Crystal & Symmetry & Case & Theory & Conduction-band effective mass [m₀] \\
\hline
BeAl₂SiN₄ & No. 7 & - & r2SCAN & 0.52 \\
InPO4 & Pnma & carriers: electrons & HSE06 with spin-orbit coupling where it matters, over all directions & 0.46 \\